Calculated properties

| Formula | Space group | Case | Theory | Remark | Result |
|---|---|---|---|---|---|
| aqueous-phase silicon–nitrogen bond scission by two HF in silicon nitride modeled as the Si(OH)3-NHSi(OH)3 cluster | - | associative reaction path, 1 M etchant as a preformed complex, 3 added explicit waters | ωB97M-V/C-PCM//B3LYP-D4 | this method missed its lab check | complexation free energy at 25 °C (reactant complex minus separated reactants) 17.0 kJ mol⁻¹; first transition-state Gibbs energy referenced to infinitely separated reactants (silicon–fluorine bond formation and 2 hydrogen transfers, 25 °C) 41.9 kJ mol⁻¹; G_rel of the intermediate (adduct, 25 °C, separated reactants as reference) -16.8 kJ mol⁻¹; Gibbs energy at 25 °C of the second transition state, where the silicon–nitrogen bond breaks, referenced to infinitely separated reactants 6.3 kJ mol⁻¹; ΔGPC relative to isolated reactants (T = 25 °C) -56.1 kJ mol⁻¹ |
| t-hafnium(IV) oxide | - | Ag atom occupying a Hf lattice site | HSE06 | - | nearest-neighbor Ag-O distance (charge state +1) 1.92 Å; Ag dopant offset from the lattice site at q = +1 0.26 Å; nearest-neighbor Ag-O distance (charge state -2) 2.11 Å; Ag dopant offset from the lattice site at q = -2 0.17 Å; nearest-neighbor Ag-O distance (charge state -3) 2.38 Å; Ag dopant offset from the lattice site at q = -3 0.00 Å |
| unfunctionalized RuO2(110) | - | ordered monolayer of the carboxylic acid C5H10O2 (R-COOH → RCOO* + H*, R = butyl, H* on a surface anion), Γ = 2.55 molecules nm⁻², 1/cell | rev-vdW-DF2 | not checked against measurements; r2SCAN+rVV10's magnetism here may be an artefact; without spin, though the layer may be magnetic | monolayer formation energy per molecule from the uncoated substrate and the vapor (negative values favorable) -3.06 eV; ΔE_rxn per unit area (vs uncoated surface + gas, negative if exothermic) -7.8 eV/nm² |
| near-interface Si dangling bond with one Ge and two Si back-bonds at SiO2-covered Si0.75Ge0.25(110) strained to Si | - | 0.8 Å into the Si0.75Ge0.25 from interface 2, total charge 0, reaction: Si• + H2O → Si-OH + H | RPBE + transition-state theory with a kT/h prefactor | one path at one site in one model; the bonds that change differ from those named; the released atom ends up bonded, not free; not checked against measurements | log10 of the backward rate constant in s⁻¹, including ZPE correction, at 125 °C 9.6; log10 of the backward rate constant in s⁻¹, including ZPE correction, at 400 °C 11.2 |
| amorphous ternary oxide containing indium and zinc in a mole ratio of 1 to 1 | - | O atom (bonded to 2 In and 1 Zn; 3.36 Å from the defect) at interstitial H (charge -1; as H on metal; nearest metals Zn at 1.6 Å, In at 2.0 Å, Zn at 2.4 Å, Zn at 2.7 Å and Zn at 3.1 Å) | r²SCAN | not checked against measurements; a learned potential made the glass; usually not the lowest form at this charge; includes a lasting rearrangement of the glass; without the cell's charged background, about 0.2 eV higher per unit of positive charge; with the core hole its sign may differ | O 1s binding energy shift in the initial-state approximation, relative to the O mean in the pristine film -0.62 eV; ΔEB(O 1s, initial state) with respect to the same site in the defect-free cell 0.02 eV |
| added Ag atom in a-SiCN:H (H content 39 at.%) | - | charge 0 e, most stable site in each amorphous cell, cell-averaged | r²SCAN | not checked against measurements; the glass is a bond-switching model | incorporation energy with respect to bulk Ag 2.16 eV; solution energy relative to a free Ag atom -0.71 eV |
| gas-phase protolysis SiH(N(CH3)2)3 + HCl → SiHCl(N(CH3)2)2 + HN(CH3)2 | - | - | transition-state theory with Eckart tunneling on PBE0-D3(BJ)//ωB97X-D3(BJ) | the same calculation in ωB97M-V missed its lab check on rates; overstated, as the saddle lies below the reactants | log₁₀[k∞(100 °C)/(cm³ molec⁻¹ s⁻¹)] -14.8; log₁₀[k∞(200 °C)/(cm³ molec⁻¹ s⁻¹)] -14.6; log₁₀[k∞(300 °C)/(cm³ molec⁻¹ s⁻¹)] -14.5; log₁₀[k∞(400 °C)/(cm³ molec⁻¹ s⁻¹)] -14.4 |
| aqueous-phase scission of the indium–arsenic bond in In(OH)2(H2O)-AsH2 (a molecular model for InAs) by the OH⁻ ion | - | no further explicit waters, etchant at 1 mol/L, hydrolysis | DLPNO-CCSD(T)/CBS//B3LYP-D4 plus ωB97M-V/SMD solvation | this method missed its lab check; the metal has fewer neighbors than in many solids, so may react far more easily than its film; the metal may hold too few waters; with so few waters the barrier may be far off; ωB97M-V's barriers on metals are below measured ones | effective activation Gibbs energy at 25 °C (maximum rise above the lowest preceding minimum, reactants included) 106.9 kJ mol⁻¹; decadic logarithm of the Eyring–Polanyi rate per bond in s⁻¹ at 25 °C with etchant at 1 mol dm⁻³ -5.9 |
| rock-salt magnesium monoxide | - | vacancy–Ga defect pair (V_O–Ga_Mg), charge-state-specific ground-state geometry | DD-r2SCAN | not checked against measurements | relaxation volume in charge state 0 6.4 Å^3 |
| a free-standing (001) film of 6 cation layers cut from α-PbO2-type (Pbcn) TiO2 | - | indexed on a 4.5 × 5.5 × 4.9 Å cell, 2×1 cell, with 3 H2O taken up on each face per 50 Å² cell | r2SCAN+rVV10 | not checked against measurements | surface excess stress parallel to the cell edge of length 9.07 Å (positive values indicate tension) -0.29 N/m; surface stress ⊥ 9.07 Å cell edge (+ tensile, − compressive) 0.06 N/m; unsigned shear surface stress along the cell's 9.07 Å side 0.27 N/m |
| vitreous InGaZnO4 | - | reaction In-O + NH3 → In-NH2 + H-O of one molecule with one In-O bond, one representative 2.13 Å In–O bond, attacked In bonded to 5 O, leaving O bonded to 1 Ga, 2 Zn and 1 In at 110°, 114° and 116° to the bond | rev-vdW-DF2 on r2SCAN+rVV10 geometries | barely checked against measurements; a learned potential made the glass; other bonds change too; probably about 0.2 eV too low, to judge by coupled cluster on molecules; the search is unsure in glasses with a metal | transition state energy ETS (referenced to the free gas and pristine glass) 2.10 eV |
| perovskite SrZrO3 with 1 Si for Zr in 8 formula units | - | stress-free, space group R-3, pseudocubic axes a ≤ b ≤ c, single domain at 0 K and fixed strain | GGA-PBEsol | the same calculation in r2SCAN+rVV10 missed its lab check | smallest principal value of the zero-frequency dielectric tensor 38.0; intermediate principal component of the diagonalized static dielectric tensor 38.0; ε_static (largest eigenvalue) 78.0 |
| fluorinated rutile SnO2(110), with 9.3 F per nm² | - | reaction Sn(SCH3)* + F* + CH3SH(g) → Sn(SCH3)2* + HF(g) at a top Sn atom (originally bonded to 5 O and 1 F), 1.29 nm² cell | RPBE//r2SCAN+rVV10 | not checked against measurements; a state may be metastable; a structure isn't fully relaxed; its electronic state is in doubt; sensitive to the slab's thickness | reaction energy of ligand uptake 1.20 eV |
| a Si vacancy with added 4 H near the interface of SiO2 on the polar faces of 4H-SiC | - | 0.7 Å into the 4H-SiC from interface 1, the Si face, (0001), of 4H-SiC against SiO2 | TASK | one site in one model; shallow levels aren't counted | most stable charge state from the VBM to the CBM of 4H-SiC 0.00 e |
| ZrO2(-111) (monoclinic, hydroxylated, 4.5 bridging OH/nm²) | - | band of the Hf-O stretch of OH bonded to Hf and Zr (mixed with the bend of OH bonded to Hf and Zr; Hf-O stretch of O bonded to Hf and two Zr; one mode per cell) at the reacting site after the step O-H* + HfCl4 → O-HfCl3* + HCl, cell covering 1.3 square nanometres | GGA-PBEsol | not checked against measurements; the product may have lower forms; less sure, as it couples to atoms that were held | infrared band strength per cell for out-of-plane polarisation 0.0 km/mol |
| shorted metal/ferroelectric/metal capacitor with P4mm BaTiO3 (001) on SrO-ended SrRuO3(001) (bottom) and under SrO-ended SrMoO3(001) (top) | - | 17 cation planes thick, ending in TiO2, cubic perovskite SrRuO3 and cubic perovskite SrMoO3 strained to fit the film, abrupt single-domain model, polarized away from the top interface, reached by spontaneous reversal from the opposite polarity | r2SCAN+rVV10 | not checked against measurements; a band edge is near the Fermi level in r2SCAN+rVV10, so carriers may spill into the film | zero-field P⊥ of the film-center structure 31.8 μC/cm2 |
| amorphous indium gallium zinc oxide with an atomic ratio of In:Ga:Zn = 4:1:1 | - | nearest metal to an H on metal at interstitial H (charge -1) | r²SCAN | such values missed their lab check, which had only other elements; a learned potential made the glass; some sites aren't minima in HSE06; some sites include a lasting rearrangement of the glass; most sites probably have a lower form | average absolute ¹¹⁵In quadrupole coupling constant C_Q over 15 sites occupied by In 254 MHz; min abs(C_Q) for ¹¹⁵In over 15 sites where that atom is In 167 MHz; highest absolute value of C_Q(¹¹⁵In) across 15 sites occupied by indium 377 MHz; variability (1 SD) in the magnitude of the ¹¹⁵In QCC (C_Q) across 15 In-occupied sites 66 MHz; average of abs(C_Q) for indium-115 over the 9 sites where it is bound to 4 O and 1 H 239 MHz |
| H2 adsorbed on Ru(10-15) precovered with 2.4 PhEt per nm² | - | 1.69 nm² cell, PhEt: ethylbenzene | rev-vdW-DF2 | this method missed its lab check on clean surfaces; an adsorbed state may be short-lived; it may split as it lands | surface binding energy of the adsorbate, Eb (negative if bound) -0.08 eV |
| niobium(III) nitride | P-6m2 | Zn diffusing by the vacancy mechanism, substituting for N, as a complex with a vacant N site | PBEsol on r2SCAN geometries | the same calculation in r2SCAN missed its lab check | Q at fixed vacancy concentration 2.21 eV |
| amorphous-phase Ga2O3 | - | O atom (bonded to 3 Ga; 3.09 Å from the defect) at interstitial H (charge -1; as a hydroxyl; nearest metals Ga at 2.4 Å, Ga at 2.5 Å, Ga at 2.6 Å, Ga at 2.6 Å and Ga at 2.9 Å) | r²SCAN | such values missed their lab check; a learned potential made the glass; metals trap two of the electrons; includes a lasting rearrangement of the glass | ¹⁷O quadrupole coupling C_Q (eQV_zz/h) 4.34 MHz; EFG tensor asymmetry 0.51 |
| N2 on clean Pt(111) | - | undissociated, 0.94 molecules/nm² | r2SCAN+rVV10 | - | shortest interfacial N-Pt bond, adsorbate N to substrate Pt 1.95 Å; largest change in d(N–N) from the free to the adsorbed molecule 0.012 Å |
| Ti2N | P42/mnm | Ir on Ti's site, rich limits set by the pure elements or spontaneous vacancies, ignoring other compounds | RPBE on r2SCAN geometries | not checked against measurements | solution energy of Ir under Ti-rich conditions, relative to bulk Ir 2.21 eV; solution energy of Ir under N-rich conditions, relative to bulk Ir 0.44 eV |
| molybdenum | Im-3m | random distribution of Ag on the Mo sublattice, N_defects/N_sites = 3.0/100, static ions, directional average | PBEsol + Kubo-Greenwood | - | ρ_res 21.5 μΩ cm; ρ_res/c (c = defect concentration) 7.2 μΩ cm per % of sites |
| MoF6 adsorbed on hydroxylated wurtzite ZnO(10-10), with 3.0 terminal OH, 3.0 bridging OH and 3.0 H2O per nm² | - | coverage 0.75 per nm², reacted: MoOF6 (with O from the surface, on Zn) | RPBE-D3//r2SCAN+rVV10 | not checked against measurements; other products may be lower | ΔE_ads, reactive, from the gas phase (exothermic < 0) -1.55 eV |